First-principles data

- hexagonal La₂O₃ (P3̄m1), bromine replacing oxygen (Br_O), on the 1a site with 6 La + 6 O neighbours at a mean 2.94 Å: HSE06 d_min(Br–La), q = +1 2.95 Å, off-centre displacement of the Br atom at charge +1 0.00 Å, d_min(Br–La), q = 0 2.94 Å, off-centre displacement of the Br atom at charge 0 0.00 Å